First-principles data

alpha-Al2O3 (space group R-3c), carbon on the oxygen site complexed with fluorine on the oxygen site (CO–FO), charge 0, spin 1/2, about C1 symmetry, nucleus: O with 4 Al at 1.84 to 1.97 Å, 2.86 Å from the atom with the most spin by PBEsol on HSE06 geometries => isotropic hyperfine parameter a for ¹⁷O -11.9 MHz, uniaxial hyperfine constant b of the oxygen-17 nucleus (A∥ = a + 2b) -3.67 MHz, ¹⁷O NQCC 2.26 MHz, spin density integrated over the atom's Voronoi cell 0.024 electrons
monoclinic HfO2, zirconium on the hafnium site complexed with an oxygen interstitial (Zr_Hf–O_i), charge +1, spin 1/2, about C1 symmetry, nucleus: O with 2 Hf at 2.06 to 2.13 Å, 1 Zr at 2.10 Å and 1 O at 2.20 Å, 2.2 Å from the atom with the most spin by DD-PBE0 on HSE06 geometries (remark: this charge is never the stable one) => isotropic hyperfine parameter a for ¹⁷O -31.8 MHz, uniaxial hyperfine constant b of the oxygen-17 nucleus (A∥ = a + 2b) -33.1 MHz, ¹⁷O NQCC -2.12 MHz, spin density integrated over the atom's Voronoi cell 0.195 electrons
β-Ga2O3 (space group C2/m), Be on Ga's site next to Li on Ga's site, charge -2, spin 1/2, on the Ga site with 4 O at a mean 1.84 Å and the Ga site with 6 O at a mean 2.00 Å, about C1 symmetry, nucleus: O with 1 Be at 1.69 Å, 1 Ga at 1.88 Å and 1 Li at 2.26 Å, with the most spin by PBEsol on HSE06 geometries => isotropic hyperfine parameter a for ¹⁷O -27.6 MHz, uniaxial hyperfine constant b of the oxygen-17 nucleus (A∥ = a + 2b) -98.1 MHz, ¹⁷O NQCC -8.57 MHz, spin density integrated over the atom's Voronoi cell 0.649 electrons
ordered Hf0.5Zr0.5O2 (space group Pc), aluminum on the zirconium site complexed with a vacant oxygen site (AlZr–VO), polar orthorhombic phase, Hf and Zr in alternate (001) planes, charge 0, spin 1/2, on the O site with 2 Hf and 2 Zr at a mean 2.19 Å, about C1 symmetry, nucleus: O with 2 Hf at 2.06 to 2.07 Å and 1 Zr at 2.17 Å, 5.12 Å from the atom with the most spin by r2SCAN on HSE06 geometries (remark: in a test radical the isotropic part was over 25% off the all-electron value) => isotropic hyperfine parameter a for ¹⁷O -8.97 MHz, uniaxial hyperfine constant b of the oxygen-17 nucleus (A∥ = a + 2b) -1.97 MHz
monoclinic ZrO2 (space group P21/c), scandium on the zirconium site complexed with yttrium on the zirconium site (ScZr–YZr), charge -1, spin 1/2, about C1 symmetry, nucleus: O with 2 Zr at 2.00 to 2.12 Å and 1 Y at 2.17 Å, 2.9 Å from the atom with the most spin by DD-PBE0 on HSE06 geometries (remark: this charge is never the stable one) => isotropic hyperfine parameter a for ¹⁷O -5.19 MHz, uniaxial hyperfine constant b of the oxygen-17 nucleus (A∥ = a + 2b) -4.80 MHz, ¹⁷O NQCC -0.90 MHz, spin density integrated over the atom's Voronoi cell 0.026 electrons
Hf1 O4 Si1 (space group I41/amd), lanthanum on the hafnium site complexed with a vacant oxygen site (LaHf–VO), charge 0, spin 1/2, about Cs symmetry, nucleus: O with 1 Si at 1.62 Å and 2 Hf at 2.13 to 2.29 Å, 1.62 Å from the atom with the most spin, mean of 2 alike by HSE (remark: this charge is never the stable one) => isotropic hyperfine parameter a for ¹⁷O -32.7 MHz, uniaxial hyperfine constant b of the oxygen-17 nucleus (A∥ = a + 2b) -10.1 MHz, ¹⁷O NQCC -3.04 MHz, asymmetry parameter of the electric-field-gradient (EFG) tensor 0.71, spin density integrated over the atom's Voronoi cell 0.059 electrons, s-orbital spin population in the atom's PAW sphere 0.004 electrons
anatase TiO2 (space group I41/amd), aluminum on the titanium site complexed with a hydrogen interstitial defect (Al_Ti–H_i), charge +1, spin 1/2, about Cs symmetry, nucleus: O with 3 Ti at 1.92 to 1.99 Å, 2.73 Å from the atom with the most spin, mean of 2 alike by DD-PBE0 on HSE06 geometries (remark: a lower, rearranged state exists) => isotropic hyperfine parameter a for ¹⁷O -7.60 MHz, uniaxial hyperfine constant b of the oxygen-17 nucleus (A∥ = a + 2b) -6.92 MHz, ¹⁷O NQCC -1.10 MHz, spin density integrated over the atom's Voronoi cell 0.040 electrons
hexagonal GeO2, phosphorus on the germanium site complexed with yttrium on the germanium site (PGe–YGe), charge +1, spin 1/2, about C1 symmetry, nucleus: O with 1 Ge at 1.71 Å and 1 Y at 2.06 Å, 2.87 Å from the atom with the most spin by DD-PBE0 on HSE06 geometries (remark: a lower, rearranged state exists) => isotropic hyperfine parameter a for ¹⁷O -8.82 MHz, uniaxial hyperfine constant b of the oxygen-17 nucleus (A∥ = a + 2b) -5.30 MHz, ¹⁷O NQCC -5.91 MHz, spin density integrated over the atom's Voronoi cell 0.028 electrons